DFT results

We ran hybrid DFT (HSE06) on a neutral Te vacancy (site 2 of 6) in MgCd2Zn3Te6 (Pm, monoclinic) (24-atom cell, from the pure elements) and found that its formation enthalpy is 3.32 eV. We ran DFT-PBEsol on a Ga substitutional on Sn in La9ScSn2 (P4/mmm, tetragonal) (1 in 4) and found that its substitution energy E_sub is 0.96 eV.